Simulation summary

4H-SiC, Ca at the C position (CaC), 4H polytype, hexagonal (h) C site, charge +3, 1 unpaired electron, Ca relaxed off the site
functional: r2SCAN
remark: rough, as its electronic state depends on the k-points
distance from Ca to Si (the 2 nearest Si among the neighbors of Ca and of its starting site): 2.42 Å
stretching force constant between Ca and Si (the 2 nearest Si among the neighbors of Ca and of its starting site): 11.4 eV/Å²
distance from Ca to C (the 2 nearest C among the neighbors of Ca and of its starting site): 2.51 Å
stretching force constant between Ca and C (the 2 nearest C among the neighbors of Ca and of its starting site): 2.4 eV/Å²
distance from Ca to C (the 3rd to 4th nearest C among the neighbors of Ca and of its starting site): 2.55 Å
stretching force constant between Ca and C (the 3rd to 4th nearest C among the neighbors of Ca and of its starting site): 1.9 eV/Å²